L12 UIn3
functional: DFT (r2SCAN)
shear modulus: 43.8 GPa
Young's modulus: 108 GPa
Poisson ratio: 0.24
density: 9.74 g/cm³
hydrostatic bulk modulus: 69.3 GPa
universal anisotropy index: 0.09

orthorhombic As1 Te1 Zr1 (space group Immm, no. 71)
functional: DFT (r2SCAN)
shear modulus: 45.2 GPa
Young's modulus: 111 GPa
Poisson ratio: 0.23
density: 6.74 g/cm³
hydrostatic bulk modulus: 67.2 GPa
universal anisotropy index: 0.78

FeCrV2O8 (space group C2/m)
functional: r2SCAN+U
shear modulus: 58.6 GPa
Young's modulus: 156 GPa
Poisson ratio: 0.33
density: 3.91 g/cm³
hydrostatic bulk modulus: 155 GPa
universal anisotropy index: 0.57

MnIrZn2 (space group I4/mmm)
functional: DFT (r2SCAN)
shear modulus: 63.8 GPa
Young's modulus: 169 GPa
Poisson ratio: 0.33
density: 11.4 g/cm³
hydrostatic bulk modulus: 161 GPa
universal anisotropy index: 1.9